Computed values

At the r2SCAN on r2SCAN+rVV10 geometries level, a Hf atom (bonded to 4 I, and to 2 N of the surface) of intact adsorbed HfI4 on a-Si3N4 with 4.3 NH2 sites and 4.3 NH sites per nm² of surface (adsorbed at a surface density of 0.86 × 10¹⁴ per cm²) (remark: one small patch, and a learned potential made the glass; the surface is metastable, as it has a lower form; at best metastable, as a reacted form is lower) shows a ground-state q_Bader(Hf) of 2.15 e.

At the r2SCAN on r2SCAN+rVV10 geometries level, a surface Hf atom (bonded to 6 O, and to N of the adsorbate; 0.8 Å below the adsorbate-free surface's top heavy atom) beside intact adsorbed SiMe2(NMe2)2 on bare m-HfO2(-111) surface (adsorbed at a surface density of 0.76 × 10¹⁴ per cm²) (remark: at best metastable, as a reacted form is lower) shows a ground-state q_Bader(Hf) of 2.63 e and a Q_Bader of Hf (final state, incl. core-hole charge) of 2.76 e.

At the r2SCAN on r2SCAN+rVV10 geometries level, a Hf atom (in C12H33HfN4; bonded to 4 N, and to O of the surface) of reacted Hf(NEtMe)4 (turned into C12H33HfN4 (with H from the slab, on O)) on α-quartz SiO2(0001) with 9.7 geminal silanols per nm² (coverage 0.70 per nm²) (remark: other products may be lower) shows a ground-state q_Bader(Hf) of 2.39 e, a Q_Bader of Hf (final state, incl. core-hole charge) of 2.39 e and a change in adsorbate Bader electron population from the ground state to the core-hole state (overestimates electron transfer) of 0.13.

At the r2SCAN meta-GGA level, the H-vacancy pair (H_i–V_Hf) in ordered Hf0.5Zr0.5O2 (Pc) (polar orthorhombic phase, Hf and Zr in alternate (001) planes, charge -1, atom: Hf with 6 O at 2.00 to 2.24 Å, 3.8 Å from the defect) shows a Hf Bader charge q (ground state) of 2.61 e and a Bader charge difference Δq of Hf (defective minus pristine crystal) of -0.05 e.

According to r2SCAN on r2SCAN+rVV10 geometries, a Hf atom (bonded to 3 N and 5 C) of intact adsorbed HfCp(NMe2)3 on bare Mo(110) (coverage 0.89 per nm²) has a ground-state q_Bader(Hf) of 2.06 e, a Q_Bader of Hf (final state, incl. core-hole charge) of 1.69 e and a change in adsorbate Bader electron population from the ground state to the core-hole state (overestimates electron transfer) of 1.13.

According to r2SCAN meta-GGA, a Hf atom (bonded to 7 O at 2.00 to 2.37 Å; 5.4 Å into the monoclinic HfO2(001) from the electrode's outer plane) in a stack of HfO2 (monoclinic, (001) orientation) between TiN(111) electrode layers (remark: one small model of the interface) has a q_Bader(Hf) in the ground state of 2.72 e.

According to r2SCAN on r2SCAN+rVV10 geometries, a Hf atom (in C4H12HfO4; bonded to 4 O, and to 2 Cl of the surface) of reacted Hf(OMe)4 (turned into C4H12Cl2HfO4 (with Cl2 from the slab, on Si)) on (2×1)-reconstructed Si(100) surface with each dimer atom capped by one Cl (adsorbed at a surface density of 0.85 × 10¹⁴ per cm²) (remark: other products may be lower) has a ground-state q_Bader(Hf) of 2.53 e, a Q_Bader of Hf (final state, incl. core-hole charge) of 2.62 e and a change in adsorbate Bader electron population from the ground state to the core-hole state (overestimates electron transfer) of 0.45.